{"formula": "Cl8CuPdSr2", "sg": "Fmmm", "xc": "PBEsol+SOC", "remark": "not the ground state", "largest spin moment on one atom [μB]": 0.488, "largest orbital moment on one atom, in size [μB]": 0.026}
{"formula": "CdIr2Sn2", "sg": "P-3m1", "case": "(0001) in-plane biaxial strain of +3%", "xc": "r²SCAN", "lowest optical phonon at the zone centre (negative if imaginary) [cm⁻¹]": 66.18}
{"formula": "Zn3TaVO8", "sg": "Cmc21", "xc": "LDA+U", "hole mass (harmonic mean over directions) [m_e]": 1.721}
{"formula": "Au3CdMg2Zn2", "sg": "Immm", "xc": "r²SCAN", "lowest optical phonon at the zone centre (negative if imaginary) [cm⁻¹]": 38.65}
{"formula": "PtB2O4", "sg": "C2/c", "xc": "GGA-PBEsol", "remark": "without LO-TO splitting", "top optical phonon [cm-1]": 1114}
{"formula": "MoRu3Si4", "sg": "R3", "xc": "LDA", "density of states within about 0.2 eV of the Fermi level [states/eV per atom]": 0.611}
{"formula": "SrAl4S7", "sg": "C2/c", "case": "+1% uniaxial strain along [010]", "xc": "PET-MAD-S 1.6 (machine-learned potential)", "energy relative to the unstrained cell [meV/atom]": 0.433, "uniaxial stress, positive in tension [GPa]": 0.569}
{"formula": "AsBe3H3Sb2Sr3", "sg": "R3", "xc": "HISS+SOC", "mean electron mass [m_e]": 0.45}